Calculated properties

CuGeO2 (space group P4/nmm)
functional: rVV10
volume: 14 Å³ per atom

TaSi3C4 (space group P3m1)
functional: r²SCAN
formation energy: -0.2 eV per atom

RuNiZnSn (space group P4mm)
functional: GGA-PBE
volume: 15 Å³ per atom

CuTe2Br (space group P2_1/c)
functional: HSEsol
calculated smallest direct gap: 1.403 eV
measured: optical gap 1.2 eV (single crystal, 298 K, spectral reflectance)